DFT results

DFT-r2SCAN predicts that the strontium gold silicide Sr2AuSi (P21/m) has an unscreened intraband plasma energy of 2.62 eV, a minimum unscreened ħω_p over polarizations of 1.76 eV, a lowest plasmon energy ħω_pl of 11.03 eV, a plasmonic figure of merit −ε′/ε″ at 633 nm of 0.25, a solar absorptance of an opaque sample of 55 % and a VLT (10 nm film) of 43 %.
DFT-r2SCAN gives Sr3Au6Ge2Si (P-3m1) an unscreened intraband plasma energy of 3.57 eV, a minimum unscreened ħω_p over polarizations of 3.12 eV, a lowest plasmon energy ħω_pl of 11.40 eV, a solar absorptance of an opaque sample of 50 %, a VLT (10 nm film) of 26 % and a hyperbolic window width of 0.00 eV.
DFT-r2SCAN predicts that LaNiGa2 (R-3m) has an unscreened intraband plasma energy of 4.22 eV, a minimum unscreened ħω_p over polarizations of 2.67 eV, a lowest plasmon energy ħω_pl of 13.30 eV, a plasmonic figure of merit −ε′/ε″ at 633 nm of 0.09, a solar absorptance of an opaque sample of 43 % and a VLT (10 nm film) of 36 %.
DFT-r2SCAN predicts that the zirconium titanium arsenide Zr6TiAs2 (P-62m) has an unscreened intraband plasma energy of 1.65 eV, a minimum unscreened ħω_p over polarizations of 1.53 eV, a lowest plasmon energy ħω_pl of 17.63 eV, a plasmonic figure of merit −ε′/ε″ at 633 nm of 0.12, a solar absorptance of an opaque sample of 41 % and a VLT (10 nm film) of 22 %.
DFT-r2SCAN gives SnMo6S8 (R-3) an unscreened intraband plasma energy of 1.65 eV, a minimum unscreened ħω_p over polarizations of 1.51 eV, a lowest plasmon energy ħω_pl of 22.16 eV, a solar absorptance of an opaque sample of 60 %, a VLT (10 nm film) of 30 % and a hyperbolic window width of 0.00 eV.
DFT-r2SCAN predicts that La2Pd3Zn4Al intermetallic (P-4m2) has an unscreened intraband plasma energy of 4.30 eV, a minimum unscreened ħω_p over polarizations of 2.94 eV, a lowest plasmon energy ħω_pl of 12.35 eV, a plasmonic figure of merit −ε′/ε″ at 633 nm of 0.73, a solar absorptance of an opaque sample of 33 % and a VLT (10 nm film) of 33 %.
DFT-r2SCAN predicts that ScCu3Zn9 intermetallic (C2/m) has an unscreened intraband plasma energy of 5.20 eV, a minimum unscreened ħω_p over polarizations of 5.05 eV, a lowest plasmon energy ħω_pl of 12.79 eV, a plasmonic figure of merit −ε′/ε″ at 633 nm of 0.67, a solar absorptance of an opaque sample of 31 % and a VLT (10 nm film) of 28 %.
DFT-r2SCAN predicts that MnRhPt2 intermetallic (P4/mmm) has an unscreened intraband plasma energy of 5.09 eV, a minimum unscreened ħω_p over polarizations of 4.46 eV, a plasmonic figure of merit −ε′/ε″ at 633 nm of 0.31, a solar absorptance of an opaque sample of 29 %, a VLT (10 nm film) of 16 % and a hyperbolic window width of 0.00 eV.
DFT-r2SCAN gives Mg3AuSn intermetallic (Pmma) an unscreened intraband plasma energy of 6.88 eV, a minimum unscreened ħω_p over polarizations of 5.17 eV, a lowest plasmon energy ħω_pl of 11.01 eV, a plasmonic figure of merit −ε′/ε″ at 633 nm of 0.44, a solar absorptance of an opaque sample of 24 % and a VLT (10 nm film) of 15 %.
r²SCAN+rVV10 predicts that the strontium rhodium antimonide SrRhSb2 (Cmcm) has an unscreened intraband plasma energy of 3.67 eV, a minimum unscreened ħω_p over polarizations of 2.41 eV, a lowest plasmon energy ħω_pl of 14.02 eV, a plasmonic figure of merit −ε′/ε″ at 633 nm of 0.04, a solar absorptance of an opaque sample of 46 % and a VLT (10 nm film) of 34 %.
DFT-r2SCAN gives YbPd2SiP (I4mm) an unscreened intraband plasma energy of 4.07 eV, a minimum unscreened ħω_p over polarizations of 3.68 eV, a lowest plasmon energy ħω_pl of 16.31 eV, a plasmonic figure of merit −ε′/ε″ at 633 nm of 0.12, a solar absorptance of an opaque sample of 47 % and a VLT (10 nm film) of 38 %.
DFT-r2SCAN predicts that the calcium palladium phosphide Ca3Pd2P4 (C2/m) has an unscreened intraband plasma energy of 3.67 eV, a minimum unscreened ħω_p over polarizations of 1.80 eV, a lowest plasmon energy ħω_pl of 15.33 eV, a solar absorptance of an opaque sample of 59 %, a VLT (10 nm film) of 42 % and a hyperbolic window width of 0.58 eV.